First-principles data

## one F atom replacing one O atom in a-InGaZnO4 cooled at a rate of 3 K ps⁻¹, at an O site originally bonded to Ga at 1.82 Å, Zn at 1.91 Å, In at 2.07 Å
HISS results
remark: a learned potential made the glass; not checked against measurements; one site in one model
reaction energy of filling the O vacancy (negative if favourable) (from ½F2, charge 0 when empty and +1 when filled, Fermi level at the conduction band minimum): -3.95 eV
reaction energy of filling the O vacancy (negative if favourable) (from ½F2, charge +2 when empty and +1 when filled, Fermi level at the conduction band minimum): -6.30 eV

## F on O's site in amorphous In-Ga-Zn oxide (In:Ga:Zn = 5:1:6), at an O site originally bonded to Zn at 1.99 Å, In at 2.05 Å, Zn at 2.12 Å, In at 2.31 Å
DD-PBE0 results
remark: a learned potential made the glass; not checked against measurements; one site in one model
reaction energy of filling the O vacancy (negative if favourable) (from ½F2, charge 0 when empty and +1 when filled, Fermi level at the conduction band minimum): -4.12 eV
reaction energy of filling the O vacancy (negative if favourable) (from ½F2, charge +2 when empty and +1 when filled, Fermi level at the conduction band minimum): -5.24 eV

## one F atom replacing one O atom in a-In2O3, at an O site originally bonded to In at 2.12 Å, In at 2.13 Å, In at 2.26 Å, In at 2.36 Å
HSE06 hybrid DFT results
remark: a learned potential made the glass; not checked against measurements; one site in one model
reaction energy of filling the O vacancy (negative if favourable) (from ½F2, charge 0 when empty and +1 when filled, Fermi level at the conduction band minimum): -4.66 eV
reaction energy of filling the O vacancy (negative if favourable) (from ½F2, charge +2 when empty and +1 when filled, Fermi level at the conduction band minimum): -4.21 eV

## Cl dopant at the O site of amorphous Ga-Zn-O with cation ratio Ga:Zn = 1:2, at an O site originally bonded to Ga at 1.85 Å, Zn at 1.97 Å, Zn at 2.02 Å, Zn at 2.12 Å
r2SCAN meta-GGA results
remark: a learned potential made the glass; not checked against measurements; one site in one model
reaction energy of filling the O vacancy (negative if favourable) (from ½Cl2, charge 0 when empty and +1 when filled, Fermi level at the conduction band minimum): -2.25 eV
reaction energy of filling the O vacancy (negative if favourable) (from ½Cl2, charge +2 when empty and +1 when filled, Fermi level at the conduction band minimum): -2.25 eV